monoclinic NbS2ScSe2 [C2/m, no. 12], 2D form, 1 layer thick
functional: PBE+D3(BJ)
cleaving energy: 0.39 J/m2

monoclinic AsNbPTa [Pc, no. 7], (010) surface plane, 9.6 Å slab
functional: DFT-PBE
specific surface energy: 1.87 J/m2

t-tellurium, neutral F in an interstitial position (F_{i}), 27 atoms per supercell, pure elements as reference
functional: rev-vdW-DF2
remark: doubtful: the k-mesh, or the interpolation on it, may be too coarse
defect formation energy: -1.65 eV

NiCo2Si6 [P-3m1], (11-20) surface, 3.8 Å film
functional: DFT-PBEsol
electronic DOS in a window of about ±0.2 eV centered on the Fermi energy: 0.521 states/eV per atom

rock-salt scandium monoselenide, (001) surface plane, 10.8 Å slab
functional: DFT-r2SCAN
work function: 3.16 eV

rhombohedral MnNiO6Ti2 [R3, no. 146], neutral Mn vacancy (V_{Mn}), 40 atoms per supercell, pure elements as reference
functional: revPBE
remark: doubtful: it includes the strain energy of another functional's geometry
defect formation energy: 2.62 eV

tetragonal HfN4Ti2Zr [I4/mmm, no. 139], (100) surface plane, 6.6 Å slab
functional: DFT-PBE
remark: doubtful: it includes the strain energy of another functional's geometry
specific surface energy: 1.29 J/m2

orthorhombic GeSi2Sn [Fmm2, no. 42]
functional: DFT-r2SCAN
mean atomic volume: 25.5 A^3/atom

LaAgCu [P-6m2], (11-20) surface, 6.9 Å film
functional: DFT-PBE
average nearest-neighbour interatomic distance: 2.786 angstrom
slab thickness between the outermost nuclei: 4.766 angstrom
closest atom–atom distance: 2.579 angstrom

monoclinic Ga4PSb3 [Cm, no. 8]
functional: DFT-PBEsol
calculated bandgap energy: 0.00 eV

HfSTe, sheet
functional: DFT (LDA)
work function: 5.01 eV

α-platinum(IV) oxide [P-3m1, no. 164], 2D form, 2-layer-thick film
functional: DFT-r2SCAN
direction-averaged hole mass mh (harmonic mean): 2.236 mₑ

L1₁-ordered CuPt
functional: DFT-PBE
electronic DOS in a window of about ±0.2 eV centered on the Fermi energy: 0.441 states/eV per atom
mean magnitude of the group velocity on the Fermi surface: 7.245 10⁵ m/s

La4HfZr3O14 [R-3m], F substituting for O (next to 2 Zr), 1 in 28
functional: DFT-r2SCAN
a-axis length: 7.637 angstrom
c: 18.73 angstrom
⟨d⟩ from the doped site to its 2 NNs: 2.255 angstrom
relative variation of the volume per atom: -0.104 %

FeRu3, (0001) thin film, approximately 8 Å thick, with Pd on the outermost Fe sites
functional: DFT-PBEsol
average nearest-neighbour interatomic distance: 2.549 angstrom
thickness between the outermost atoms: 6.536 angstrom
distance from a substituted site to the nearest host atom in the film: 2.644 angstrom

hexagonal tungsten disulphide (WS2) [P6_3/mmc, no. 194], 2D form, 1 layer thick
functional: r²SCAN+rVV10
cleaving energy: 0.37 J/m2